First-principles data

According to GGA-PBEsol, VMnCoSi [F-43m] has an E$_f$ of -0.55 eV/atom.